DFT results

Calculations on K2 Nb3 O12 Pu1 [R3̄m] with r2SCAN shifted to the HSE06 gap yield a calculated E_onset − E_g of 0.35 eV, a direct absorption onset at α = 10 μm⁻¹ of 3.16 eV, an absorption coefficient at 589 nm from direct transitions of 0.00 per μm and an ideal solar cell efficiency for a 0.5 μm thick absorber with direct absorption only of 5.9 %.
Calculations on Ir4 La2 Mg1 Sn3 [P4̄m2] with r2SCAN yield an imaginary part of the dielectric constant due to interband transitions at 3 eV of 12 and an imaginary part of the dielectric constant due to interband transitions at 5 eV of 7.5.